* SnCSi₂O₈ [C2], -2.25% biaxial strain in the (001) plane, other dimensions held: DFT (PBEsol) directional harmonic mean hole mass ⟨1/mh*⟩⁻¹ 3.265 m_0